r²SCAN+rVV10 run on SiH2 on clean Rh(111), undissociated, 1.01 molecules/nm² (remark: partly dissociated, with a bond stretched by over 18%; at best metastable, as a reacted form is lower in r2SCAN+rVV10) finished: shortest bond from adsorbate Si to surface Rh = 2.28 Å, shortest bond from adsorbate H to surface Rh = 1.63 Å, largest change in Si-H bond length on adsorption = 0.311 Å